crystal	space group	case	theory	remark	net p spin on the atom (in its PAW sphere) [electrons]
HfO₂	#29	N_O-Al_Hf pair, charge +1, spin 1/2, on the O site with 3 Hf at a mean 2.10 Å, about C1 symmetry, nucleus: O with 3 Hf at 2.03 to 2.13 Å, 2.59 Å from the atom with the most spin	hybrid DFT (HSE06)	the electron may be partly the host's own	0.025